Simulation summary

At the PET-OMAD-S (machine-learned potential) level, SnPb4STe4 in R-3m, rhombohedral (biaxial ε∥ = +2%, (10-10) plane) shows a min. optical phonon freq. at Γ (imag. as negative) of 19.56 cm^-1.
According to HSE06, SrIn5 in P6/mmm (+3.38% shear strain between [11-20] and [0001]) has a min. optical phonon freq. at Γ (imag. as negative) of 38.79 cm^-1.
According to HSE06, ordered Sc0.8In0.2N in I4/m, tetragonal has a calculated Eg^dir of 2.529 eV.
At the HSE06 level, CdCaAsH in P63mc, hexagonal (uniaxial strain ε = +0.5% along [11-20]) shows a volume of 20.5 Å³ per atom.